Q: What does PBEsol on r²SCAN geometries give for vacancy-mediated Ti diffusion in Al₃Nb [No. 139] (on Al's site, paired with a vacancy of Al) (remark: not checked against measurements; an upper bound; activation energies built on it missed their lab check)?
A: The migration barrier (within the (001) plane) is 1.25 eV, the upper bound on the migration barrier (in all three dimensions) is 1.52 eV and the top of the highest hop in which the guest moves (above the lowest guest-vacancy pair) is 0.84 eV.

Q: What does r²SCAN give for an In atom (neighbours O at 2.05, 2.08, 2.15, 2.43 and 2.45 Å; H at 1.90 Å; nearest metal In at 3.13 Å; 1.9 Å from the defect) at an O vacancy holding one H (charge +1; as H on metal; the missing O was bonded to 4 In; nearest metals In at 2.0 Å, In at 2.3 Å, In at 2.5 Å, In at 2.9 Å and Zn at 3.4 Å) in amorphous In-Zn oxide (In:Zn = 5:1) (remark: such values missed their lab check, which had only other elements; a learned potential made the glass)?
A: The quadrupole coupling C_Q of ¹¹⁵In is 173 MHz and the field-gradient asymmetry η is 0.80.

Q: What does HSE06 on r²SCAN geometries give for a Ga atom (bonded to 5 O at 1.89 to 2.05 Å) in amorphous InGaO_x (In/Ga = 1/2) (defect-free, quenched sample 5) (remark: such values missed their lab check; a learned potential made the glass; the sign means little, as η is near 1)?
A: The quadrupole coupling C_Q of ⁷¹Ga is -19.5 MHz.

Q: What does r²SCAN give for an O atom (bonded to 2 In and 2 Zn; 3.39 Å from the defect) at interstitial H (charge -1; as a hydroxyl; nearest metals Zn at 2.4 Å, Zn at 2.4 Å, Zn at 2.4 Å, Ga at 2.6 Å and In at 2.7 Å) in amorphous phase of In-Ga-Zn-O with 5:1:6 cation stoichiometry (remark: such values missed their lab check; a learned potential made the glass; it may ionize in a larger cell; metals trap two of the electrons, and in HSE06 such forms are almost never as stable as charge +1; includes a lasting rearrangement of the glass)?
A: The quadrupole coupling C_Q of ¹⁷O is -2.32 MHz and the field-gradient asymmetry η is 0.14.